DFT results

r2SCAN gives the (101) face of tetragonal Au1 Ru1 Sc2 (P4/mmm, #123) (top layer a half-occupied layer of Ru, then Sc) a surface energy γ of 1.68 J m⁻².

r2SCAN predicts that the (010) surface of Ag3PS4 (Pmn21) (ending in 2 S over 2 Ag) has a surface energy γ of 0.18 J m⁻².

r2SCAN gives the (110) surface of HoS (Fm-3m) (ending in half a plane of HoS over HoS) a surface energy γ of 1.07 J m⁻².

r2SCAN gives the (110) face of orthorhombic Cu1 Sn2 Sr1 (Cmcm, #63) (top layer Sr, then Sn) a surface energy γ of 0.64 J m⁻².

r2SCAN gives the (010) face of orthorhombic F4 Ir1 (Fdd2, #43) (top layer a half-occupied layer of F, then a half-occupied layer of F and Ir) a surface energy γ of 0.22 J m⁻².

r2SCAN gives the (101) surface of Fe6GeSi (P4/mmm) (ending in half a plane of Fe over 2 Fe and GeSi) a surface energy γ of 2.23 J m⁻².

r2SCAN predicts that the (101) face of tetragonal Cl1 Cs1 F3 Sb1 (I$\bar{4}$2m, #121) (top layer a half-occupied layer of F, then a half-occupied layer of F and F) has a surface energy γ of 0.16 J m⁻².

r2SCAN predicts that the (0001) face of hexagonal Ba1 Sn5 (P6/mmm, #191) (top layer a half-occupied layer of Ba, then 2 Sn) has a surface energy γ of 0.54 J m⁻².

r2SCAN gives the (01$\bar{1}$1) face of glaserite-type Cs$_{3}$NaMo$_{2}$O$_{8}$ (top layer a half-occupied layer of Cs, then O) a surface energy γ of 0.30 J m⁻².

r2SCAN gives the (110) surface of Y2FeC4 (Ibam) (ending in Y over C) a surface energy γ of 2.11 J m⁻².

r2SCAN gives the (010) face of orthorhombic Ge4 La3 Ni4 (Immm, #71) (top layer Ge4 La3 Ni4, then Ge4 La3 Ni4) a surface energy γ of 1.37 J m⁻².

r2SCAN+rVV10 predicts that the (111) face of cubic As1 Te1 (Fm$\bar{3}$m, #225) (top layer a half-occupied layer of Te, then As) has a surface energy γ of 0.49 J m⁻².

r2SCAN predicts that the (130) face of tetragonal C4 Cr4 Y1 (I4/m, #87) (top layer Cr, then CrC) has a surface energy γ of 1.85 J m⁻².

r2SCAN gives the (2$\bar{2}$1) face of triclinic Ca4 N4 Zr1 (P$\bar{1}$, #2) (top layer CaN (out of Ca4 N4 Zr1), then Ca3ZrN3 (out of Ca4 N4 Zr1) and Ca4 N4 Zr1) a surface energy γ of 1.51 J m⁻².

r2SCAN predicts that the (100) face of half-Heusler NiZnSb (top layer a half-occupied layer of Ni, then ZnSb) has a surface energy γ of 1.25 J m⁻².

r2SCAN gives the (001) face of monoclinic Ca1 O6 Pb2 U1 (P2$_{1}$/c, #14) (top layer PbO, then O) a surface energy γ of 0.60 J m⁻².

r2SCAN gives the (110) surface of Ta2Pt3S8 (Pbam) (ending in Pt over S, S and Ta) a surface energy γ of 0.19 J m⁻².

r2SCAN gives the (10$\bar{1}$0) face of trigonal ordered Sc$_{4.5}$Al$_{1.5}$N (P$\bar{3}$m1, #164) (top layer a half-occupied layer of ScAl, then 2 Sc) a surface energy γ of 1.53 J m⁻².

r2SCAN gives the (110) face of antiperovskite Mn$_{3}$IrN (Pm$\bar{3}$m, #221) (top layer a half-occupied layer of Mn, then MnIrN) a surface energy γ of 1.87 J m⁻².

r2SCAN gives the (011) face of monoclinic Ba1 O6 Ti1 U1 (P2$_{1}$/c, #14) (top layer O, then O and Ba) a surface energy γ of 0.80 J m⁻².

r2SCAN gives the (001) face of tetragonal Ag1 Au2 Cu1 Mg2 Sc2 (P$\bar{4}$m2, #115) (top layer a half-occupied layer of AgAu, then ScMg) a surface energy γ of 1.39 J m⁻².

r2SCAN gives the (110) surface of Ca2ZnN2 (I4/mmm) (ending in Ca2ZnN2 over Ca2ZnN2) a surface energy γ of 0.69 J m⁻².

r2SCAN gives the (001) face of orthorhombic Os1 Tm3 (Pnma, #62) (top layer Os, then Tm) a surface energy γ of 1.49 J m⁻².

r2SCAN+U predicts that the (100) face of monoclinic Cr1 K1 O7 V2 (P2/c, #13) (top layer a half-occupied layer of K, then O) has a surface energy γ of 0.28 J m⁻².

r2SCAN predicts that the (121) face of sinhalite (MgAlBO$_{4}$) (top layer a half-occupied layer of O, then 3 O) has a surface energy γ of 1.64 J m⁻².

r2SCAN gives the (001) face of orthorhombic Ir1 Ta1 (Pmma, #51) (top layer Ir, then 2 Ta) a surface energy γ of 2.63 J m⁻².

r2SCAN+rVV10 gives the (10-1) surface of Sb3AsTe6 (P21/m) (ending in Te over Sb) a surface energy γ of 0.29 J m⁻².

r2SCAN predicts that the (10$\bar{1}$0) face of trigonal Al2 Fe7 (P$\bar{3}$m1, #164) (top layer a half-occupied layer of Fe, then Fe$_{2}$Al) has a surface energy γ of 2.49 J m⁻².

r2SCAN gives the (110) face of ullmannite-type IrSbSe (P2$_{1}$3, #198) (top layer Se, then Ir$_{2}$SbSe) a surface energy γ of 1.50 J m⁻².

r2SCAN gives the (111) face of cubic Fe2 Sn1 V1 (Fm$\bar{3}$m, #225) (top layer a half-occupied layer of Sn, then Fe) a surface energy γ of 1.85 J m⁻².

r2SCAN+rVV10 gives the (001) face of o-SiP$_{2}$ (Pnma, #62) (top layer P, then 2 P) a surface energy γ of 0.17 J m⁻².

r2SCAN+rVV10 predicts that the (01$\bar{1}$1) face of 1T-NiTe$_{2}$ (top layer Te, then Ni) has a surface energy γ of 0.56 J m⁻².